compound; symmetry; theory; result
LaRhPb; P6̄2m; r2SCAN; volume 24.0 Å³/atom
V₂MoSiO₆; P1; r2SCAN+U; "nearest neighbours (Si–O) 1.75 Å; nearest neighbours (V–O) 1.93 Å; nearest neighbours (Mo–O) 2.10 Å"
LaPdZn₁₁; C2/m; r2SCAN; "nearest neighbours (Pd–Zn) 2.53 Å; nearest neighbours (Zn–Zn) 2.53 Å; nearest neighbours (La–Zn) 3.22 Å"
Ti₃RhIr₂; P4/mmm; r2SCAN; "wavelength (dip in reflectance) 600 nm; reflectance (dip in reflectance) 52 %"